Calculated properties

## clean (111) surface of bixbyite Y2O3, reaction Y(CH3COO)3* + 3 H* (on O) → Y vacancy holding 3 H + Y(CH3COO)3(g) at a top Y atom (originally bonded to 5 O), 1.94 nm² cell
RPBE//r2SCAN+rVV10 results
remark: not checked against measurements; a state may be metastable
energy required for desorption of the etch product: 3.16 eV

## fluorinated bixbyite In2O3(111), with 3.4 F per nm², reaction In(dmae)2* + F* → In vacancy + InF(dmae)2(g) (dmae = 2-dimethylaminoethoxide) at a top In atom (originally bonded to 3 O and 3 F), 1.78 nm² cell
ωB97M-V//r2SCAN+rVV10 results
remark: not checked against measurements; a state may be metastable; crowded by its periodic images
energy required for desorption of the etch product: 6.42 eV